Simulation summary

| formula | space group | system | method | remark | surface formation energy [J m⁻²] |
|---|---|---|---|---|---|
| Ca2AlBiO6 | P21/c | (010) surface, 5.6 Å film | r2SCAN | - | 1.21 |
| Sc3NiZn2 | P4/mmm, tetragonal | (110)-oriented surface, film thickness 9.1 Å | HISS | doubtful: it includes the strain energy of another functional's geometry | 1.45 |
| Y4CTe2 | C2/m, monoclinic | (001)-oriented surface, film thickness 21.8 Å | LDA | doubtful: it includes the strain energy of another functional's geometry | 0.65 |
| ScPd2Sn | P63/mmc, hexagonal | (10-10)-oriented surface, film thickness 3.9 Å | HSE06 | doubtful: it includes the strain energy of another functional's geometry | 1.59 |
| BaLa2Co | P-3m1, trigonal | (10-10)-oriented surface, film thickness 10.5 Å | HSE06 | doubtful: it includes the strain energy of another functional's geometry | 0.52 |
| eta-AuSn4 | Ccce, orthorhombic | (100)-oriented surface, film thickness 6.6 Å | HSE06 | doubtful: it includes the strain energy of another functional's geometry | 0.43 |
| IrCoGe2 | P4/mmm, tetragonal | (110)-oriented surface, film thickness 4.1 Å | LDA | doubtful: it includes the strain energy of another functional's geometry | 1.40 |
| PdAu2Zn6 | C2/m | (100) surface, 12.5 Å film | PET-MAD-S 1.6 (machine-learned potential) | - | 1.16 |
| MoMn2Al | P4/mmm, tetragonal | (110)-oriented surface, film thickness 8.3 Å | vdW-DF-C09 | doubtful: it includes the strain energy of another functional's geometry | 2.82 |
| HfTi2SiO8 | Imm2, orthorhombic | (100)-oriented surface, film thickness 9.6 Å | WC | doubtful: it includes the strain energy of another functional's geometry | 1.04 |
| La2Pd2Au3 | C2/m | (001) surface, 20.1 Å film | r2SCAN+SOC | - | 1.19 |
| Cu2SiSe3 | Imm2, orthorhombic | (100)-oriented surface, film thickness 11.7 Å | HISS | doubtful: it includes the strain energy of another functional's geometry | 0.28 |
| BiSO3F | P21/m, monoclinic | (110)-oriented surface, film thickness 7.6 Å | HSE06 | doubtful: it includes the strain energy of another functional's geometry | 0.27 |
| MgZnS2 | I-42d, tetragonal | (110)-oriented surface, film thickness 5.9 Å | PET-OMAD-S (machine-learned potential) | - | 0.58 |
| Ag2TeS2Se | Cmc21, orthorhombic | (010)-oriented surface, film thickness 12.6 Å | optB88-vdW | doubtful: it includes the strain energy of another functional's geometry | 0.18 |
| Pd8CuIn2 | C2/m, monoclinic | (100)-oriented surface, film thickness 13.3 Å | r2SCAN | - | 1.43 |
| La2AgSn2 | P4/mbm, tetragonal | (100)-oriented surface, film thickness 15.2 Å | r2SCAN | - | 0.94 |
| Ti5Fe4Ga | P4/mmm, tetragonal | (101)-oriented surface, film thickness 8.6 Å | r2SCAN+rVV10 | doubtful: it includes the strain energy of another functional's geometry | 3.04 |
| YVGe | P4/nmm, tetragonal | (100)-oriented surface, film thickness 5.8 Å | SevenNet-l3i5 (machine-learned potential) | - | 1.38 |
| HfPd4Zn5 | P4/mmm, tetragonal | (101)-oriented surface, film thickness 9.1 Å | HSE06 | doubtful: it includes the strain energy of another functional's geometry | 1.58 |
| PdTeSe | P21/m | (010) surface, 9.8 Å film | PET-OMat-S (machine-learned potential) | - | 0.61 |
| NiCuAl4 | P-3m1, trigonal | (10-10)-oriented surface, film thickness 9.8 Å | MS0 | doubtful: it includes the strain energy of another functional's geometry | 1.13 |
| Ir2Ni8Zn | C2/m, monoclinic | (100)-oriented surface, film thickness 12.2 Å | SevenNet-0 (machine-learned potential) | - | 2.66 |
| GaAl2PAs2 | Immm, orthorhombic | (100)-oriented surface, film thickness 7.2 Å | vdW-DF3-opt2 | doubtful: it includes the strain energy of another functional's geometry | 0.79 |
| Y3Zn2Si4 | C2/m, monoclinic | (110)-oriented surface, film thickness 11.3 Å | PET-OMat-S (machine-learned potential) | - | 1.13 |
| MgCdS2 | Pna21, orthorhombic | (010)-oriented surface, film thickness 12.2 Å | TPSS | doubtful: it includes the strain energy of another functional's geometry | 0.43 |
| Sc4Pt2Ag | R-3m, rhombohedral | (0001)-oriented surface, film thickness 14.8 Å | r2SCAN | - | 1.10 |
| β-RbSiH3 | - | (001)-oriented surface, film thickness 13.2 Å | HSE06 | - | 0.16 |
| TiTa | Cmmm, orthorhombic | (100)-oriented surface, film thickness 4.6 Å | r2SCAN+SOC | doubtful: it includes the strain energy of another functional's geometry | 2.22 |
| RbK4F5 | C2/m, monoclinic | (100)-oriented surface, film thickness 11.0 Å | SevenNet-l3i5 (machine-learned potential) | - | 0.56 |
| CoNiW2P4 | P-3m1, trigonal | (11-20)-oriented surface, film thickness 8.2 Å | PET-OMat-S (machine-learned potential) | - | 1.85 |
| Mg2ZnO3 | Cmc21 | (100) surface, 14.7 Å film | r2SCAN | - | 1.56 |